Simulation summary

Compound	Symmetry	Case	Functional	Remark	Result
monoclinic AgCaO8Se2	No. 12	-	r²SCAN and HSE06	-	ε∞ 3.30; refractive index n 1.82; optical birefringence 0.227; sub-bandgap reflectance 0.084; electronic contribution to the polarizability 18.4 Å³ per formula unit; maximum polar-mode LO frequency ωLO 958 cm⁻¹
rhombohedral CrSe3Si	No. 148	T/K = 300	r²SCAN+rVV10	-	phonon frequency below which 50% of the heat is carried 54 cm⁻¹; phonon frequency below which 90% of the heat is carried 98 cm⁻¹
monoclinic C10H10Cl4MnN2	No. 15	-	r²SCAN+rVV10	without LO-TO splitting	highest phonon wavenumber at q = 0 (without LO–TO splitting) 3249 cm⁻¹
LiLa2OsO6	P21/c	-	r2SCAN	-	binding energy per atom relative to free atoms (SOC included) 6.13 eV atom⁻¹
orthorhombic sodium ozonide	No. 44	-	r2SCAN	-	magnetic moment per atom 0.00 μ_B/atom
trigonal Ag2FeGaO4	No. 164	-	r²SCAN+U and HSE06	-	ε(0) 11.8
monoclinic LuO3Y	No. 5	-	r2SCAN	-	refractive index nb (E ∥ b) 1.950; refractive index for light polarized at θ = 47° from z and φ = 180° from x 1.951; refractive index for light polarized at θ = 43° from z and φ = 0° from x 1.953
Ba2SrSeO6	Fm-3m	electrons	r²SCAN+SOC	-	peak τ-scaled power factor σS²/τ at room temperature 8.7 ×10¹⁰ W/(m K² s); peak τ-scaled power factor σS²/τ at 600 K 26 ×10¹⁰ W/(m K² s); peak τ-scaled power factor σS²/τ at 900 K 43 ×10¹⁰ W/(m K² s)
orthorhombic Ag3PSe4	No. 31	-	r2SCAN	without LO-TO splitting	highest phonon wavenumber at q = 0 (without LO–TO splitting) 417 cm⁻¹
alpha-molybdenum ditelluride	-	-	r2SCAN	-	fixed-lattice dE_CBM/dT at room temperature -0.18 meV/K; conduction band edge shift due to zero-point motion in a fixed cell -21 meV; conduction band edge shift at room temperature (fixed lattice) -59 meV
tetragonal Co2GaSbTa2	No. 122	-	r2SCAN	-	vibrational Helmholtz free energy at 50 K 36 meV per atom; vibrational Helmholtz free energy at 100 K 33 meV per atom; vibrational Helmholtz free energy at 200 K 18 meV per atom; vibrational Helmholtz free energy at 298 K -8 meV per atom; vibrational Helmholtz free energy at 600 K -129 meV per atom; vibrational Helmholtz free energy at 1000 K -349 meV per atom
monoclinic Bi2Ca2O2S3	No. 12	T/K = 300	r2SCAN	-	phonon frequency below which 50% of the heat is carried 38 cm⁻¹; phonon frequency below which 90% of the heat is carried 189 cm⁻¹